DFT results

When CaAu$_3$ in No. 59 is calculated with r2SCAN, the density of states at the Fermi energy is 0.32 per eV per atom.